Calculated properties

With DFT (r2SCAN), we obtain for a Ga atom (bonded to 4 O; 2.45 Å from the defect) at interstitial H (charge +1; as a hydroxyl; nearest metals In at 2.4 Å, Ga at 2.4 Å, Ga at 2.5 Å, In at 2.6 Å and In at 3.8 Å) in a-In-Ga-O (cation ratio In:Ga = 1:1) (remark: not checked against measurements; a learned potential made the glass; without the cell's charged background, about 0.2 eV higher per unit of positive charge; with the core hole its sign may differ) an initial-state chemical shift of the Ga 1s binding energy from its mean in the defect-free film of 0.30 eV and a Ga 1s binding energy shift without final-state effects, relative to the same atom in the absence of the defect of 0.28 eV.
With hybrid DFT (HSE06), we obtain for Ta on Ga's site in β-Ga2O3 in C2/m (charge +1, spin 1/2, on the Ga site with 6 O at a mean 2.00 Å, about Cs symmetry, nucleus: Ta with 6 O at 1.97 to 2.14 Å, part of the defect and with the most spin) (remark: transition-metal guests' couplings missed their lab check; sensitive to the k-mesh; rough, as it's sensitive to the k-mesh; the orbital term is left out, and may be large; the isotropic part lacks core polarization; in a test radical the isotropic part was over 25% off the all-electron value) a ¹⁸¹Ta anisotropic hyperfine parameter b (A∥ = a + 2b) of -74.3 MHz.
Calculations on a vacancy of Se next to a vacancy of Zn in zinc-blende ZnSe in F-43m (charge -2, atom: Se with 3 Zn at 2.38 to 2.39 Å, 2.3 Å from the defect) with HSE06 ΔSCF on r²SCAN geometries (remark: such values missed their lab check, which had only other elements) yield a Se 3d core-level binding energy shift from the defect-free crystal of -1.38 eV.
Calculations on a scandium atom occupying a gallium lattice site complexed with a phosphorus atom occupying a nitrogen lattice site in wurtzite GaN (overall spin moment 1 μB when the defect charge is +1, 0 μB when it is 0) with hybrid DFT (HSE06) (remark: the pair isn't bound at some charges) yield a mass-weighted lattice relaxation ΔQ between the +1 and 0 charge states of 1.56 amu^½ Å and a maximum atomic displacement between charge states +1 and 0 of 0.10 Å.
Calculations on a ruthenium atom occupying an aluminum lattice site in sapphire (Al2O3) (charge -2, spin 1/2, about C1 symmetry, nucleus: Al with 6 O at 1.75 to 2.02 Å, 3.53 Å from the atom with the most spin) with r²SCAN on HSE06 geometries (remark: this charge is never the stable one) yield a ²⁷Al CQ of -8.55 MHz and a net unpaired spin inside the atomic Voronoi polyhedron of 0.002 electrons.
Calculations on outward diffusion of N at the Co/Si-terminated CoSi(100) surface (the most weakly bound atom of an adsorbed layer of 5.1 N atoms/nm² (4 per cell), with the others left on the surface, from its most stable site up to 2.15 Å deep to that on the surface) with r²SCAN+rVV10 + harmonic transition-state theory on rescaled rev-vdW-DF2 geometries and vibrations (remark: not checked against measurements; the slab may have a lower magnetic state; magnetic, but relaxed without spin; the saddle leads to a state with a displaced host atom) yield a common logarithm of the first-order rate constant (s⁻¹) at 200 °C of 9.6, a common logarithm of the first-order rate constant (s⁻¹) at 300 °C of 10.2 and a common logarithm of the first-order rate constant (s⁻¹) at 400 °C of 10.7.
With ωB97X-D3(BJ), we obtain for the transition state for gas-phase ligand exchange between SiH(CH3)3 and SiH4 to give SiH2(CH3)2 and SiH3CH3 (singlet reaction channel) an abs(ν_imag) of 478 cm⁻¹, a d(Si–Si) of the additional bond between the reactants of 2.61 Å, a Mayer bond order of the additional Si–Si bond between the two reactants of 0.32 and a net Hirshfeld charge on the first reactant moiety of 0.10 e.
Calculations on the band of the rock of CH3 bonded to N (mixed with the rock of CH3 bonded to C; rock of CH2 bonded to C and N; the higher in wavenumber of 2 such; one mode per cell) at the reacting site after the step (O)2Hf(NEtMe)2* + H2O → (O)2Hf(NEtMe)(OH)* + HNEtMe (earlier: Hf(NEtMe)4 binds at O-H and loses NEtMe as HNEtMe, then the grafted group loses NEtMe as HNEtMe to another O-H) on OH-terminated amorphous SiO2 (4.1 OH nm⁻²) (1.5 nm² surface cell) with DFT (PBEsol) (remark: not checked against measurements; one small patch, and a learned potential made the glass; the product may have lower forms; rough, from few k-points) yield an in-plane infrared intensity Ix + Iy per cell of 21 km/mol.
Calculations on the aqueous conversion of [Mg(C3H3O4)(H2O)4]⁺ (octahedral, singlet, ligand bound by 2 carboxyl O, protonated at carboxyl O) to [Mg(C3H3O4)(H2O)5]⁺ (octahedral, singlet, ligand bound by 1 carboxyl O, protonated at carboxyl O) (balanced by liquid water; ligand, in any protonation state: malonate) with ωB97M-V/SMD//B3LYP-D4 with no outer waters (remark: not checked against measurements) yield a standard Gibbs energy change (ΔG°, 25 °C) of 4.8 kJ/mol.
With rev-vdW-DF2, we obtain for bromine-assisted abstraction HCOOH* + Br* → HCOO* + HBr* on Mo(321) precovered with 6.3 Br per nm² (supercell area of 1.11 nm²) (remark: not checked against measurements) an energy of reaction with all species adsorbed separately of 1.02 eV.
With transition-state theory on RPBE with r²SCAN+rVV10's prefactor, we obtain for one adsorbed Pt atom on a (100)-oriented Cu substrate compressed by 1.5% along both in-plane directions (remark: not checked against measurements) a hopping rate per path in the easiest direction at 25 °C of 0.0054 s⁻¹, a hopping rate per path in the easiest direction at 100 °C of 4.8 s⁻¹, a hopping rate per path in the easiest direction at 250 °C of 11000 s⁻¹ and a hopping rate per path in the easiest direction at 400 °C of 800000 s⁻¹.
With DFT (r2SCAN), we obtain for Ga vacancy near the pseudomorphic Al0.5Ga0.5N/GaN(0001) interface (3.5 Å into Al0.5Ga0.5N from interface 2, the N-polarity (000-1) surface of GaN adjoining Al0.5Ga0.5N, 4 N first neighbours) (remark: one site in one model; a metastable level in HSE06; the defect moves or rebonds away from this site; the same calculation in HSE06 missed its lab check) an energy of the +3/+2 transition level relative to the valence-band edge of GaN of 0.24 eV.
With r²SCAN+rVV10, we obtain for a single Zr adatom on Ru(10-10) (remark: this method missed its lab check on metal adatoms; the slab's magnetism may be an artefact) an adatom adsorption energy, E_ads = E(slab+atom) − E(slab) − E(atom) of -7.400 eV.
Calculations on vacancy-mediated niobium diffusion on the germanium sublattice in rutile GeO2 in P4_2/mnm (path: the lowest for long-range travel along one line, charge -3) with DFT (r2SCAN) (remark: a rival form or path lies close; not checked against measurements) yield a pressure derivative of the migration barrier, dE_m/dP of 7.7 Å³, a rate of change of the diffusion barrier with equibiaxial tensile strain in the (001) plane of -169 meV/%, a minimum strain derivative of the migration barrier over orientations, uniaxial stress along [100] (tensile strain positive) of -62 meV/% and an upper limit over orientations of the slope of hopping barrier versus tensile strain, uniaxial loading along [100] of -28 meV/%.
Calculations on a vacant tellurium site in zincblende CdTe (energetically preferred configuration in each charge state) with hybrid DFT (HSE06) (remark: not checked against measurements) yield a Fermi level above EV at which the stable charge state changes between +2 and 0, for a hydrostatic volume change of -1.5% of 1.038 eV, a Fermi level above EV at which the stable charge state changes between +2 and 0, for a hydrostatic volume change of +1.5% of 1.256 eV, an Ev-referenced +2/0 charge-state transition energy at -2% biaxial strain in the (001) plane, most favourable orientation of 0.962 eV, an Ev-referenced +2/0 charge-state transition energy at +2% biaxial strain in the (001) plane, most favourable orientation of 1.147 eV, a CTL (+2/0) from the valence band edge at -1% strain, [110] uniaxial loading, most favourable orientation of 1.064 eV and a CTL (+2/0) from the valence band edge at +1% strain, [110] uniaxial loading, most favourable orientation of 1.145 eV.
With G₀W₀@r²SCAN + r²SCAN relaxation energies, we obtain for a silver atom occupying an aluminum lattice site in Al3N4Y in Cm (ordered compound, not a random alloy, Wyckoff site 2a, 4 × N at d_avg = 1.96 Å) (remark: less sure for a partly filled d or f shell; the host's gap may be too narrow; not converged with the cell's size; not checked against measurements) a (1-/2-) level relative to the valence band maximum of 1.44 eV.
With ωB97M-V/C-PCM//B3LYP-D4, we obtain for F⁻-mediated splitting of Ge(OH)3-OGe(OH)3 (GeO2 model cluster) at its Ge–O bond under aqueous conditions (6 additional explicit water molecules, 1 M etchant, associative mechanism) (remark: this method missed its lab check) a maximum Gibbs energy rise from the reactants or any minimum to a later transition state at 25 °C of 55.7 kJ/mol and a log10 of the per-bond transition state theory rate in s⁻¹ at 25 °C in 1 M etchant of 3.0.
Calculations on an F atom (in C5H4F3O2, which has no bond to the surface; bonded to C; one of 3 alike) of reacted trifluoroacetylacetone (enol) (split into C5H4F3O2 (with no bond to the surface) and H (on N)) on NH2/NH-terminated β-Si3N4(0001) with 6.0 NH2 nm⁻² and 6.0 NH nm⁻² (adsorbed at an areal density of 0.67/nm²) with PBEsol ΔSCF on r²SCAN+rVV10 geometries (remark: its lab check passed, but had no case like this; other products may be lower) yield a F 1s binding energy (referenced to the vacuum level of the adsorbate-free surface, calibrated to one measured line) of 691.79 eV.
With hybrid DFT (HSE06), we obtain for B on N's site in BN in F-43m (charge -1, spin 1/2, about C3v symmetry, nucleus: B with 3 N at 1.55 Å and 1 B at 1.73 Å, 1.73 Å from the atom with the most spin) (remark: in a test radical the isotropic part was over 25% off the all-electron value) an A(¹¹B) principal value (smallest in magnitude) of 146 MHz, a principal ¹¹B hyperfine coupling constant with the second-largest absolute value of 146 MHz, a largest-magnitude principal value of the ¹¹B hyperfine tensor of 235 MHz and a core-polarization contribution to the ¹¹B isotropic hyperfine coupling constant of -32.9 MHz.
Calculations on Ag migration by the vacancy mechanism in Ru2Al3 in I4/mmm (on Ru's site, paired with a vacancy of Ru) with PBEsol on r²SCAN geometries (remark: not checked against measurements) yield an impurity–vacancy binding energy (positive if attractive) of 0.25 eV.
Calculations on an O vacancy near the interface of monoclinic HfO2(001) on amorphous SiO2 (0.5 Å into the monoclinic HfO2 from interface 2, total charge +2, reaction: H in the O vacancy + H on a nearby anion → the vacancy + H2) with HISS (remark: one path at one site in one model; an end point may not be fully relaxed; more than one step, with one saddle converged; the path dips below its start; not checked against measurements) yield a forward activation energy of 0.32 eV.
Calculations on a Si dangling bond (backed by three Si, a model of the Pb1 centre) with As in place of the Si near the interface of Si4O5N2 on (001)-oriented Si (1.1 Å deep in Si, measured from interface 2) with TASK (remark: one site in one model; one charge is only metastable; the same calculation in HSE06 missed its lab check) yield an E(+2/+1) − EV, with EV of Si of -0.78 eV, an E(+2/0) − EV, with EV of Si of -1.06 eV and an E(+1/0) − EV, with EV of Si of -1.34 eV.
Calculations on an O vacancy defect near the interface of an amorphous SiO2 film with a β-Ga2O3(-201) substrate (5.1 Å into the amorphous SiO2 from interface 1, total charge 0, reaction: Si-Si + a free H atom → Si• + H-Si, or a bridge of H) with r²SCAN+rVV10 (remark: one path at one site in one model; the start is hardly a minimum; not checked against measurements) yield a ΔEIS vs. the neutral site and an isolated H atom of -0.06 eV.
With DD-PBE0 on HSE06 geometries, we obtain for a vacant gallium site complexed with a sulfur atom occupying a phosphorus lattice site in zincblende GaP (charge -1, spin 1/2, about Cs symmetry, nucleus: P with 4 Ga at 2.36 to 2.38 Å, 3.97 Å from the atom with the most spin, mean of 2 alike) (remark: the isotropic part lacks core polarization) an isotropic component of the phosphorus-31 hyperfine tensor of 13.3 MHz and an axial hyperfine parameter b of phosphorus-31 (with A∥ = a + 2b) of 8.82 MHz.
Calculations on an O atom (bonded to 1 In and 2 Ga; 3.06 Å from the defect) at interstitial H (charge +1; as a hydroxyl; nearest metals Ga at 2.4 Å, Ga at 2.5 Å, In at 2.6 Å, Ga at 2.9 Å and In at 3.3 Å) in a-In-Ga-O (cation ratio In:Ga = 1:2) with DFT (r2SCAN) (remark: such values missed their lab check; a learned potential made the glass; includes a lasting rearrangement of the glass) yield a NQCC C_Q for ¹⁷O of 4.27 MHz and an electric-field-gradient (EFG) asymmetry η of 0.34.
With rev-vdW-DF2, we obtain for WCl5(a) → WCl4(a) + Cl(a) on Si-terminated t-WSi2(112) predosed to a coverage of 7.2 H atoms/nm² (supercell area of 1.24 nm²) (remark: the surface itself rearranges; the layer rearranges into a higher form than its reference, and a lower one may exist) a TS W···Cl distance (bond cleavage) of 3.51 Å, an absolute value of the transition-state imaginary frequency, frozen slab of 33 cm⁻¹, a q_Bader(ads) at the TS of -1.55 e and a ZPE difference between transition state and initial state of -0.01 eV.
With DFT (PBEsol), we obtain for a periodic (001) heterostructure of alternating B1-phase MgO and ZnO layers (2/1 periodicity in cation planes, stress-free I4/mmm structure, pseudocubic frame with a ≤ b) (remark: the same calculation in PBEsol on the r2SCAN+rVV10 structure missed its lab check) an electronic dielectric constant along a of 3.88, a high-frequency dielectric constant along b of 3.88 and a high-frequency dielectric constant along c of 3.78.
With hybrid DFT (HSE06), we obtain for a vanadium atom occupying a zirconium lattice site in m-O2Zr (charge -1, spin 1, about C1 symmetry, nucleus: Zr with 7 O at 2.08 to 2.27 Å, 3.42 Å from the atom with the most spin) (remark: hardly checked against measurements for such a metal; the isotropic part is numerically unsure by about 3 MHz; the isotropic part lacks core polarization) a ⁹¹Zr Fermi contact term A_iso of -2.31 MHz.
With DFT (r2SCAN), we obtain for Br_i diffusion in Si2Ti in Cmcm (in its equilibrium configuration Br kicks out a host Si atom and occupies its site) (remark: not checked against measurements; the lowest interstitial has a host atom off its site, which may take a high barrier to reach; the small cell strains the saddle, raising its energy; one hop wasn't confirmed by a DFT saddle, so a barrier may be higher; a lower path may have been missed; reaching this path from the most stable site may cost more) a diffusion barrier in the (010) plane without zero-point correction of 1.56 eV and a (010) in-plane migration barrier with zero-point correction of 1.55 eV.
Calculations on Cu_3 cluster on Si(111):H with each top-layer Si atom bonded to one H (minimum-energy configuration found, non-reacted with the surface) with DFT (PBEsol) (remark: the same calculation in r2SCAN+rVV10 missed its lab check; an atom lies within the surface; includes the cost of raising sunken adatoms to the surface; includes a change of depth between the clusters; rests on an intact structure that is metastable against reacting with the surface) yield an energy to remove one atom from the cluster as an isolated adatom of 0.54 eV.
Calculations on an In atom (bonded to 5 O; to 6 O without the defect; 3.99 Å from the defect) at an O vacancy holding two H (charge +2; as one H on metal and a hydroxyl; the missing O was bonded to 3 In; nearest metals In at 1.9 Å, In at 2.3 Å, In at 2.7 Å, Zn at 3.3 Å and Zn at 3.4 Å) in a-In-Zn-O (cation ratio In:Zn = 1:1) with DFT (r2SCAN) (remark: such values missed their lab check, which had only other elements; a learned potential made the glass; includes a lasting rearrangement of the glass) yield a C_Q(¹¹⁵In) of 335 MHz and an electric-field-gradient (EFG) asymmetry η of 0.19.
With r²SCAN-D4/SMD//B3LYP-D4, we obtain for Ge–O bond cleavage in Ge(OH)3-OGe(OH)3 (a cluster model of GeO2) by OH⁻ in aqueous solution (6 additional explicit water molecules, 1 M etchant, associative mechanism) (remark: this method missed its lab check) a G(reactant complex) − G(separated reactants) at 25 °C of -30.3 kJ/mol, a G_rel of the Ge–O bond-forming, H-transfer transition state TS1 (25 °C, zero at separated reactants) of -28.0 kJ/mol, a Gibbs free energy of the intermediate (adduct) relative to the separated reactants at 25 °C of -37.7 kJ/mol, a G(TS2) − G(separated reactants) for the Ge–O bond-breaking step at 25 °C of -14.8 kJ/mol and a relative free energy of the product complex (PC) at 25 °C, with the sum of the isolated reactants set to zero of -32.6 kJ/mol.